DFT results

Formula, Symmetry, Case, Theory, Remark, Result
cubic BSb, "F-43m, No. 216", (311)-oriented surface, r2SCAN meta-GGA, may be polar, E_surf 1.27 J/m^2
triclinic Cu3Ge4O12H2, "P-1, No. 2", -, r2SCAN+U+rVV10, -, crystal density 4.74 g/cm3; formation energy with respect to competing phases 59 meV/atom
SrAl2Te4, Fddd, (311) surface, r2SCAN+rVV10, -, E_surf 0.48 J/m^2
tetragonal Hg2Ru6Ta11, "P4/nmm, No. 129", -, GGA-PBEsol, -, net spin moment 0.00 μ_B/atom